{"formula": "Na2VOF5", "sg": "P1", "xc": "r2SCAN with spin–orbit coupling", "SOC-induced valence-band spin splitting [meV]": 2, "spin splitting ΔCB [meV]": 0.00}